Computed values

Compound	Space group	System	Method	Remark	Result
Ba2PtPdGa6	R-3m	(11-20) surface, 13.1 Å film	HSE06 hybrid DFT	doubtful: the cells may differ in a second way, such as a distortion that only some of them made, so their differences needn't come from the stated change	DOS within ~0.2 eV of EF 0.238 states/eV per atom
TaKN2	#122	oxygen incorporated on the nitrogen sublattice, 1 in 16	HSE06 hybrid DFT	doubtful: it includes the strain energy of another functional's geometry	substitutional energy -1.00 eV
CdI2-type SiS2	-	-	r2SCAN+D3(BJ)	-	unit cell dimension a 3.275 Å; unit cell dimension c 5.850 Å
In9Zr2	#147	neutral indium-site vacancy (10-fold site), 33-atom cell	mBEEF	-	DOS within ~0.4 eV of EF 0.397 states/eV per atom
TiV2Mo	Fm-3m	-	PET-MAD-S 1.6 (machine-learned potential)	-	heat of formation -0.07 eV/atom
CuNiZr4(101) surface	#124	8.0 Å film	HSE06 hybrid DFT	-	electron work function 3.46 eV
Ge8Se3STe4	-	2D form	r2SCAN meta-GGA	doubtful: it includes the strain energy of another functional's geometry	heat of formation -0.01 eV/atom
Nb4VO12	#1	neutral oxygen-site vacancy (site 12 of 12), 34-atom cell	HSE06 hybrid DFT	-	theoretical maximum bandgap in the neighbourhood of the Fermi energy 1.606 eV; theoretical HOMO-LUMO energy gap ΔEHL 1.419 eV; total magnetization of the cell 4 μ_B; maximum atom-resolved spin moment 1.483 μ_B
UNa2O3(010) surface	#12	15.3 Å film	vdW-DF2	-	magnetic moment per atom 0.32 μB/atom
GaZn2Rh	#123	silver incorporated on the rhodium sublattice, 1 in 8	r2SCAN meta-GGA	-	unit cell dimension a 3.798 Å; unit cell dimension c 3.884 Å; average nearest-neighbor distance at the 12-coordinate dopant site 2.816 Å; change in average atomic volume 2.055 %
15R-SiC	-	vanadium incorporated on the silicon sublattice (site 5 of 5), 1 in 35	BEEF-vdW	doubtful: it includes the strain energy of another functional's geometry	substitutional energy 2.36 eV
Pt4CoMn4Fe	#38	-	r2SCAN meta-GGA	-	magnetic moment per atom 2.15 μB/atom